Crystal	Symmetry	Theory	Remark	Heat of formation [eV/atom]	experimental value
Hf2Ir	P4/mmm	MACE-MPA-0 (machine-learned potential)	-	-0.61	-
Ta2Nb2C3	R3m	DFT-LDA	doubtful: it includes the strain energy of another functional's geometry	-0.59	-
TaRuPt4	F-43m	GGA-PBEsol	-	0.01	-
K2NaAsBr2Cl4	I4/mmm	MS-B86bl	-	-1.31	-
Pd4ZnGaP	P4/mmm	GGA-PBEsol	-	-0.52	-
SiSbH	P3m1	RPA@r2SCAN	-	0.16	-
InAl3N3Sb	P3m1	TM	doubtful: it includes the strain energy of another functional's geometry	-0.92	-
ordered AuAl0.5Ga0.5S2	I-4	DFT-LDA	doubtful: it includes the strain energy of another functional's geometry	-0.55	-
CaF2	Fm-3m	AM05	doubtful: it includes the strain energy of another functional's geometry	-3.88	formation enthalpy = -1219.6 kJ/mol (fluorite, 298 K)
Ti2In	Cmcm	r2SCAN+SOC	-	-0.21	-
ordered Mg0.5Zn0.5SnO3	Imm2	DFT-LDA	doubtful: it includes the strain energy of another functional's geometry	-1.85	-
ordered Ga0.4Al0.6P0.8As0.2	Imm2	r²SCAN	-	-0.63	-
Cs2SrCaBr6	Fm-3m	GGA-PBEsol	-	-2.13	-
GdInO3	R-3c	GGA-PBEsol	-	-2.46	-
CsRbAlGaS4	C2	vdW-DF2	-	-1.38	-
Mg5InZn	P4/mmm	DFT-LDA	doubtful: it includes the strain energy of another functional's geometry	0.00	-
LaNi2Sn	R-3m	r²SCAN	-	-0.47	-
AlAsSiSe	P3m1	rev-vdW-DF2	-	-0.42	-
ordered Mg0.5Cd0.5Se0.25S0.75	P1	WC	-	-0.94	-
ordered Mg0.2Zn0.8Se0.2Te0.8	Imm2	PET-OMat-S (machine-learned potential)	-	-0.58	-
MgLaNi2P2	P-3m1	HSE	-	-1.00	-
ScYAlN3	P-3m1	DFT-LDA	-	-1.85	-
In5B2NSb6	R3m	r²SCAN	-	0.19	-
Hf3Ge3N8	R-3m	SevenNet-0 (machine-learned potential)	-	-0.75	-
LuSc2AlN4	R3m	rev-vdW-DF2	doubtful: it includes the strain energy of another functional's geometry	-1.90	-
TaRu2	Cmmm	AM05	doubtful: it includes the strain energy of another functional's geometry	-0.21	-
ScSb2S4Br	C2/m	r²SCAN	-	-1.00	-
TaTiMo2P4	Amm2	r²SCAN	-	-0.90	-
ordered Sc0.5In0.5N	R-3m	DFT-LDA	-	-1.14	-
Hf3S4Se2	P3m1	DFT-LDA	doubtful: it includes the strain energy of another functional's geometry	-1.57	-
ordered InP0.8Sb0.2	Imm2	r2SCAN+D3(BJ)	doubtful: it includes the strain energy of another functional's geometry	-0.32	-
LuHAt2	P63/mmc	optB86b-vdW	doubtful: it includes the strain energy of another functional's geometry	-1.09	-